Computed values

F/a-HfO$_{2}$ at 6.7 F atoms nm⁻², C atom (bonded to 3 H and Al; C-Al 1.99 Å) of intact adsorbed AlMe3, coverage 0.84 per nm² by r2SCAN ΔSCF on r2SCAN+rVV10 geometries (remark: its lab check passed, but had no case like this; one small patch, and a learned potential made the glass; the surface is metastable, as it has a lower form) => C 1s binding energy (referenced to the vacuum level of the adsorbate-free surface, calibrated to one measured line) 288.74 eV